| Crystal | Space group | Method | Result | experimental value |
|---|---|---|---|---|
| titanium tantalum carbide (Ti4Ta2C5) | C2/m, no. 12 | DFT (r2SCAN) | D_calc 8.09 g cm⁻³; energy relative to competing phases -25 meV per atom; E_coh per atom 7.57 eV per atom; D(E_F) 0.32 per eV per atom | - |
| sodium carbide (NaC3) | P-3m1, no. 164 | r2SCAN+rVV10 | D_calc 1.60 g cm⁻³; energy relative to competing phases 17 meV per atom; E_coh per atom 6.05 eV per atom; D(E_F) 0.29 per eV per atom | - |
| Y2O2Te | I4/mmm, no. 139 | DFT (r2SCAN) | D_calc 5.84 g cm⁻³; E_coh per atom 6.49 eV per atom | - |
| intermetallic Y4AuAl12 | Im-3m, no. 229 | DFT (r2SCAN) | D_calc 4.49 g cm⁻³; energy relative to competing phases 20 meV per atom; E_coh per atom 4.21 eV per atom; D(E_F) 0.31 per eV per atom | - |
| potassium bismuth titanium oxide (KBiTi2O6) | Pmm2, no. 25 | DFT (r2SCAN) | D_calc 5.58 g cm⁻³; E_coh per atom 5.64 eV per atom | K0.5Bi0.5TiO3 (alloy, tetragonal, P4mm): density 5.77 g/cm³ (ceramic, 298 K, X-ray density, powder XRD Rietveld) |
| Sc3Si2B4 | P-62m, no. 189 | r2SCAN+rVV10 | D_calc 3.61 g cm⁻³; energy relative to competing phases 11 meV per atom; E_coh per atom 6.07 eV per atom; D(E_F) 0.20 per eV per atom | - |
| Zr2HfMgY2Li2N7 | R3m, no. 160 | DFT (r2SCAN) | D_calc 6.33 g cm⁻³; energy relative to competing phases 31 meV per atom; E_coh per atom 5.94 eV per atom; D(E_F) 0.11 per eV per atom | - |
| potassium niobium oxide (K2Nb2O5) | P4/mmm, no. 123 | DFT (r2SCAN) | D_calc 4.40 g cm⁻³; energy relative to competing phases 158 meV per atom; E_coh per atom 5.62 eV per atom; D(E_F) 0.27 per eV per atom | - |
| Al5Y3O12 garnet | - | DFT (r2SCAN) | D_calc 4.55 g cm⁻³; energy relative to competing phases -21 meV per atom; E_coh per atom 6.80 eV per atom | density 4.55 g/cm³ (cubic, synthetic) |
| GaAl2Si2As3 | R3m | r2SCAN+rVV10 | D_calc 3.82 g cm⁻³; energy relative to competing phases 39 meV per atom; E_coh per atom 4.04 eV per atom | - |
| K5Sr2O2 | P4/mmm | DFT (r2SCAN) | D_calc 1.47 g cm⁻³; energy relative to competing phases 71 meV per atom; E_coh per atom 2.75 eV per atom; D(E_F) 0.43 per eV per atom | - |
| WC | Fm-3m | DFT (r2SCAN) | D_calc 15.64 g cm⁻³; E_coh per atom 7.48 eV per atom; D(E_F) 0.498 per eV per atom | WC (P-6m2): cohesive energy 376 kcal/mol; WC (α, hexagonal, P-6m2): density 15.7 g/cm³ (293 K) |
| copper platinum chloride (CuPtCl4) | Pbam, no. 55 | r2SCAN+rVV10 | D_calc 4.88 g cm⁻³; energy relative to competing phases 64 meV per atom; E_coh per atom 3.23 eV per atom | - |
| L12 Mn3Sb | - | DFT (r2SCAN) | D_calc 7.31 g cm⁻³; energy relative to competing phases 57 meV per atom; E_coh per atom 3.13 eV per atom; D(E_F) 0.75 per eV per atom | - |
| ZnAu2SiTe4 | I-4 | DFT (r2SCAN) | D_calc 7.14 g cm⁻³; energy relative to competing phases 67 meV per atom; E_coh per atom 2.91 eV per atom | - |
| NbMg3N3F | Pm-3m, no. 221 | DFT (r2SCAN) | D_calc 4.61 g cm⁻³; energy relative to competing phases 74 meV per atom; E_coh per atom 4.95 eV per atom; D(E_F) 0.15 per eV per atom | - |
| intermetallic Na9Tl3Bi4 | Pm-3m, no. 221 | r2SCAN+rVV10 | D_calc 6.30 g cm⁻³; energy relative to competing phases 3 meV per atom; E_coh per atom 2.11 eV per atom | - |
| TiBaTeO6 | Pmc21, no. 26 | r2SCAN+rVV10 | D_calc 5.83 g cm⁻³; energy relative to competing phases 59 meV per atom; E_coh per atom 5.41 eV per atom | - |
| Al2In4CdAs4Se4 | I-4m2, no. 119 | r2SCAN+rVV10 | D_calc 5.02 g cm⁻³; energy relative to competing phases 79 meV per atom; E_coh per atom 3.39 eV per atom | - |
| Sn2TeS | Pmn21, no. 31 | DFT (r2SCAN) | D_calc 5.52 g cm⁻³; energy relative to competing phases 36 meV per atom; E_coh per atom 3.28 eV per atom | - |
| molybdenum rhenium oxide (MoRe3O8) | P2, no. 3 | DFT (PBEsol) | D_calc 10.43 g cm⁻³; energy relative to competing phases -8 meV per atom; D(E_F) 0.31 per eV per atom | - |
| tantalum hydride (Ta2H3) | Fdd2, no. 43 | DFT (r2SCAN) | D_calc 14.04 g cm⁻³; energy relative to competing phases 91 meV per atom; E_coh per atom 4.64 eV per atom; D(E_F) 0.32 per eV per atom | - |
| beryllium sulfide (BeS) | P63mc, no. 186 | DFT (r2SCAN) | D_calc 2.35 g cm⁻³; energy relative to competing phases -1222 meV per atom; E_coh per atom 4.59 eV per atom | BeS (cubic, F-43m): density 2.36 g/cm³ (298 K); BeS (zincblende, F-43m): cohesive energy 200.8 kcal/mol, or 4.354 eV per atom |
| Ti3NbN4 | Pm-3m | DFT (r2SCAN) | D_calc 6.18 g cm⁻³; energy relative to competing phases 61 meV per atom; E_coh per atom 6.68 eV per atom; D(E_F) 0.43 per eV per atom | - |